According to PBEsol, an Ru monomer at a B step, the kind with triangular microfacets, on Ru(0001) (remark: the same calculation in r2SCAN+rVV10 missed its lab check on barriers; functionals disagree on its spin) has an upper-terrace diffusion barrier (hopping) of 0.629 eV, an activation energy for adatom hopping along the foot of the step of 0.675 eV, a descent saddle-point energy for the hop mechanism, relative to the upper-edge adsorption site of 0.654 eV, an E_ES (hopping), descent saddle relative to terrace saddle of 0.263 eV, an exchange barrier for interlayer transport down the step, measured from the upper-edge site of 0.636 eV and a step-edge (Ehrlich–Schwoebel) barrier for interlayer exchange, descent saddle minus terrace saddle of 0.246 eV. According to r2SCAN+rVV10, a single Rh adatom at an A-type step on Rh(111) with 50% Al in the edge row, at every other site (remark: this method missed its lab check on barriers; the slab's magnetism may be an artefact; the added element's arrangement is assumed) has an upper-terrace diffusion barrier (hopping) of 0.138 eV, an activation energy for adatom hopping along the foot of the step of 0.804 eV, a descent saddle-point energy for the hop mechanism, relative to the upper-edge adsorption site of 0.803 eV, an E_ES (hopping), descent saddle relative to terrace saddle of 0.426 eV, an exchange barrier for interlayer transport down the step, measured from the upper-edge site of 0.242 eV and a step-edge (Ehrlich–Schwoebel) barrier for interlayer exchange, descent saddle minus terrace saddle of -0.136 eV. According to RPBE, a single Ir adatom at an A-type step on Ir(111) with 50% Co in the edge row, at every other site (remark: the same calculation in r2SCAN+rVV10 missed its lab check on barriers; the adatom is metastable, as it's lower once it enters or rearranges the surface; the added element's arrangement is assumed) has an upper-terrace diffusion barrier (hopping) of 0.403 eV, an activation energy for adatom hopping along the foot of the step of 1.325 eV, a descent saddle-point energy for the hop mechanism, relative to the upper-edge adsorption site of 0.689 eV, an E_ES (hopping), descent saddle relative to terrace saddle of -0.035 eV, an exchange barrier for interlayer transport down the step, measured from the upper-edge site of 0.218 eV and a step-edge (Ehrlich–Schwoebel) barrier for interlayer exchange, descent saddle minus terrace saddle of -0.506 eV. According to PBEsol, a single Cu adatom at a close-packed step, with Si in every second site of its edge, of Cu(100) (remark: the same calculation in r2SCAN+rVV10 missed its lab check on barriers; the added element's arrangement is assumed) has an upper-terrace diffusion barrier (hopping) of 0.644 eV, an activation energy for adatom hopping along the foot of the step of 0.417 eV, a descent saddle-point energy for the hop mechanism, relative to the upper-edge adsorption site of 0.659 eV, an E_ES (hopping), descent saddle relative to terrace saddle of -0.014 eV, an exchange barrier for interlayer transport down the step, measured from the upper-edge site of 0.551 eV and a step-edge (Ehrlich–Schwoebel) barrier for interlayer exchange, descent saddle minus terrace saddle of -0.122 eV. According to RPBE, a lone molybdenum adatom at a close-packed step on Mo(110) whose edge has antimony in every second site (remark: the same calculation in r2SCAN+rVV10 missed its lab check on barriers; the adatom is metastable, as it's lower once it enters or rearranges the surface; the added element's arrangement is assumed) has an upper-terrace diffusion barrier (hopping) of 0.551 eV, an activation energy for adatom hopping along the foot of the step of 0.697 eV, a descent saddle-point energy for the hop mechanism, relative to the upper-edge adsorption site of 2.799 eV, an E_ES (hopping), descent saddle relative to terrace saddle of 2.248 eV, an exchange barrier for interlayer transport down the step, measured from the upper-edge site of 1.270 eV and a step-edge (Ehrlich–Schwoebel) barrier for interlayer exchange, descent saddle minus terrace saddle of 0.719 eV.